First-principles data

formula  case  theory  remark  result
amorphous Ga-Zn-O with Ga:Zn = 1:1  O atom (bonded to 1 Ga and 3 Zn; 2.84 Å from the defect) at an O vacancy (charge +2; the missing O was bonded to 2 Ga and 1 Zn; nearest metals Zn at 2.0 Å, Ga at 2.2 Å, Ga at 2.9 Å, Zn at 3.3 Å and Ga at 3.5 Å)  HSE06 on r2SCAN geometries  such values missed their lab check; a learned potential made the glass  quadrupole coupling C_Q of ¹⁷O 1.83 MHz
the reaction Ru(EtCp)2* → Ru(EtCp)* + (EtCp)* on Al-terminated RuAl(100) precovered with 14.9 Al per nm²  1.61 nm² cell  harmonic transition-state theory on optB88-vdW//rev-vdW-DF2  the same calculation in rev-vdW-DF2 missed its lab check on clean surfaces' barriers; the barrier may be too high, as the path starts above the reactants' lowest state; the layer is metastable; the path may rise further; only an estimate, as no saddle converged; may be too fast, as any rise to the separated fragments isn't counted  log10 of the forward rate constant in s⁻¹ (200 °C) -15.2; log10 of the forward rate constant in s⁻¹ (300 °C) -10.2; log10 of the forward rate constant in s⁻¹ (400 °C) -6.7; log10 of the reaction probability per collision from the gas (300 °C) -18.1
amorphous In-Ga oxide (In:Ga = 3:1)  metal atom (of those within 4 Å) whose 1s level changes most at interstitial H (charge +1)  LAK ΔSCF on r2SCAN geometries  not checked against measurements; a learned potential made the glass; without the cell's charged background, about 0.2 eV higher per unit of positive charge; some sites include a lasting rearrangement of the glass  core-level In 3d binding-energy shift (relative to its element's mean in the defect-free film, mean over 25 sites where that is In) 0.20 eV; core-level In 3d binding-energy shift (relative to its element's mean in the defect-free film, lowest of 25 sites where that is In) -0.45 eV; core-level In 3d binding-energy shift (relative to its element's mean in the defect-free film, highest of 25 sites where that is In) 0.76 eV; core-level In 3d binding-energy shift (relative to its element's mean in the defect-free film, mean over the 8 sites where it's bonded to 5 O) 0.25 eV; core-level In 3d binding-energy shift (relative to its element's mean in the defect-free film, mean over the 15 sites where it's bonded to 6 O) 0.15 eV
gaseous Ir(MeCp)(C2H4)  name: (ethylene)(methylcyclopentadienyl)iridium  G0W0@ωB97X-D3(BJ)//ωB97X-D3(BJ)  not checked against measurements  binding energy of occupied level 1 (counted from the highest, with levels of like energy grouped) 7.0 eV; binding energy of occupied level 2 (counted from the highest, with levels of like energy grouped) 7.6 eV; binding energy of occupied level 3 (counted from the highest, with levels of like energy grouped) 8.2 eV; binding energy of occupied level 4 (counted from the highest, with levels of like energy grouped) 9.6 eV; binding energy of occupied level 5 (counted from the highest, with levels of like energy grouped) 10.5 eV; binding energy of occupied level 6 (counted from the highest, with levels of like energy grouped) 12.1 eV